First-principles data

Calculations on a surface Co atom (bonded to 9 Co, and to Mo of the adsorbate; 0.2 Å below the adsorbate-free surface's top heavy atom) beside reacted MoCl5 (split into Cl4Mo (on Co) and Cl (on Co)) on Co(0001) (clean surface) (adsorption density 1.19 nm⁻²) with r²SCAN+rVV10 (remark: other products may be lower) yield a shortest bond length Co-Co of 2.28 Å, a longest bond length Co-Co of 2.53 Å and a bond length Co-Mo (to the adsorbate) of 2.20 Å.